crystal; case; method; remark; transition level above valence band of 4H-SiC (0/-1) [eV]
Ti on Si's site near the interface of SiO2 on the polar faces of 4H-SiC; 1.3 Å into the amorphous SiO2 from interface 2, the C face, (000-1), of 4H-SiC against SiO2, at a site bonded to 1 C + 3 O; TASK; "one site in one model; one charge is only metastable; the same calculation in HSE06 missed its lab check"; 3.33